Formula; Theory; Spin moment at the Ce site [μB]
C15 Laves phase Ir2Ce; r2SCAN0; 1.02